compound & case & theory & remark & result \\
\hline
low-density a-InGaZnO$_{4}$ (ρ = 4.75 g/cm³) & Ga atom (bonded to 4 O; 3.23 Å from the defect) at an O vacancy (charge +2; the missing O was bonded to 3 In; nearest metals In at 2.3 Å, In at 2.5 Å, In at 2.7 Å, Ga at 3.2 Å and Ga at 3.6 Å) & r2SCAN meta-GGA & not checked against measurements; a learned potential made the glass; without the cell's charged background, about 0.2 eV higher per unit of positive charge; with the core hole its sign may differ & initial-state Ga 1s binding energy relative to the average for gallium in the defect-free film 0.10 eV; change in the atom's initial-state Ga 1s binding energy on introducing the defect 0.03 eV \\
gaseous NFCl & name: chlorofluoronitrogen & PBE0-D3(BJ)//ωB97X-D3(BJ) & not checked against measurements & first vertical ionization energy 11.11 eV; adiabatic ionisation energy 10.79 eV; vertical electron affinity 1.00 eV \\